First-principles data

- hydroxylated wurtzite ZnO(0001), with 5.6 bridging OH per nm², surface Zn atom (bonded to 3 O, and to O of the adsorbate; 1.3 Å below the adsorbate-free surface's top heavy atom; Zn-O 1.96 to 1.98 Å, Zn-adsorbate O 2.06 Å) beside intact adsorbed acetic acid, coverage 0.92 per nm²: PBEsol ΔSCF on r2SCAN+rVV10 geometries (remark: the slab has an unscreened polarization field; the slab's own field lowers the top's lines by roughly 0.2 eV against the substrate's; at best metastable, as a reacted form is lower; a bond of the surface opens) Zn 2p3/2 chemical shift referenced to the substrate's own Zn 2p3/2 line 0.35 eV
- bare amorphous InGaZnO4, surface Zn atom (bonded to 3 O, and to N of the adsorbate; 1.1 Å below the adsorbate-free surface's top heavy atom) beside reacted ZrCp(NMe2)3 (split into C9H17N2Zr (on O and Zn) and C2H6N (on Ga)), coverage 0.86 per nm²: PBEsol ΔSCF on r2SCAN+rVV10 geometries (remark: its lab check passed, but had no case like this; one small patch, and a learned potential made the glass; other products may be lower) Zn 2p3/2 chemical shift referenced to the substrate's own Zn 2p3/2 line 0.36 eV